| compound | symmetry | case | functional | remark | result |
|---|---|---|---|---|---|
| CoSi₂ | Fm3̄m | Hf impurity, element-rich limits at μ_i = μ_i(pure element) or where a vacancy formation energy reaches zero, other compounds neglected | PBEsol on r²SCAN geometries | the same calculation in r2SCAN missed its lab check; this route is in doubt | equilibrium E_a for Co-vacancy-assisted diffusion from the ground-state site, Co-rich 7.23 eV; equilibrium activation energy Q for diffusion via Co vacancies in the Si-rich limit, measured from its lowest-energy site 2.89 eV |
| amorphous In-Ga-Zn-O (In:Ga:Zn = 1:4:1) | - | In atom (neighbours O at 2.00, 2.05, 2.12, 2.13 and 2.56 Å; nearest metal Ga at 3.17 Å; 4.63 Å from the defect) at an O vacancy (charge +1; the missing O was bonded to 3 Ga; nearest metals Ga at 1.8 Å, Ga at 2.1 Å, Ga at 3.0 Å, Zn at 3.1 Å and Ga at 3.5 Å) | LAK on r²SCAN geometries | not checked against measurements; a learned potential made the glass; the isotropic part lacks core polarization; this form is never the stable one in HSE06 | ¹¹⁵In hyperfine tensor average (A_xx + A_yy + A_zz)/3 173 MHz; ¹¹⁵In hyperfine interaction along the principal axis of weakest coupling 172 MHz; ¹¹⁵In hyperfine interaction along the principal axis of second-strongest coupling 172 MHz; largest-magnitude principal value of the ¹¹⁵In hyperfine tensor 177 MHz |